DFT results

monoclinic MgAg2SiSSe3 (space group No. 8), (010) face, d_slab = 12.2 Å | hybrid DFT (HSE06) | ionization energy: 6.3 eV
orthorhombic BaYNO (space group No. 29) | hybrid DFT (HSE06) | calculated E_gap: 2.9 eV
monoclinic Mg2NiBr6 (space group No. 12) | r2SCAN+D3(BJ) (remark: doubtful) | directional harmonic mean hole mass ⟨1/mh*⟩⁻¹: 1.065 m₀
Ti2AlC MAX phase (space group P63/mmc), Ir substituting for Al, 1 in 8 | optB86b-vdW (remark: doubtful: it includes the strain energy of another functional's geometry) | substitutional energy: 0.6 eV
monoclinic La8AgGa2 (space group No. 12), (100) face, d_slab = 18.1 Å | hybrid DFT (HSE06) | density of states within about 0.2 eV of the Fermi energy: 0.904 states/eV per atom
tetragonal Ge7Si3 (space group No. 119), Ga dopant on a Ge site (Ga_Ge) (site 3 of 4), site fraction 1/21 | PET-MAD-S 1.6 (machine-learned potential) | substitutional energy: -0.2 eV
hexagonal YH3O3 (space group No. 176) | DFT (r2SCAN) | calculated max. energy gap near EF: 4.370 eV | calculated E_LUMO − E_HOMO: 4.370 eV
monoclinic Ti5PtZn2 (space group No. 12) | TM | density of states within about 0.4 eV of the Fermi energy: 1.185 states/eV per atom